compound	space group	method	ħω_ph at 50% of cumulative ρ(77 K) [meV]
TaNbMn2	P4/mmm	DFT-r2SCAN	18
Tb4CoCd	F-43m	DFT-r2SCAN	8.2
La4Pd12Cu	Im-3m	DFT-r2SCAN	7.9
LaNi2In2	C2/m	DFT-r2SCAN	10
CuGeAsTe	R3m	PBEsol + spin-orbit coupling	8.4
TaMo3	Immm	PBEsol + spin-orbit coupling	22
YbIn2	P6_3/mmc	DFT-r2SCAN	8.9
La3Pt2CuIn3	P-62m	PBEsol + spin-orbit coupling	10
Y4Pd3Cu	Pmm2	DFT-r2SCAN	11
L21 Ni2ZrAl	-	DFT-r2SCAN	7.4
SmPdIn	P-62m	DFT-r2SCAN	10
Pt3In7	Im-3m	DFT-r2SCAN	9.1
YNiC2	Amm2	DFT-r2SCAN	10
RhPd4Zn5	P4/mmm	DFT-r2SCAN	11
fluorite-type ScH2	Fm-3m	DFT-r2SCAN	28
Ba5Al5Pb	P-6m2	DFT-r2SCAN	8.8